DFT results

At the one-shot HSE06 on r2SCAN+rVV10 orbitals and geometries level, a freestanding HfO2 membrane with (111) faces and 6 cation layers, derived from the polar oIII polymorph (Pca2_1) (polar axis c, 1 OH⁻ on the positive face and 1 H⁺ on the negative face, with 2 Y for Hf and 1 O vacancy per 45 Å² cell, dopants in the outermost cation layer at the positive face) (remark: the same calculation in r2SCAN+rVV10 missed its lab check; includes a lasting rearrangement of the host) shows a segregation energy from the film's middle (negative if favorable) of -1.252 eV per Y.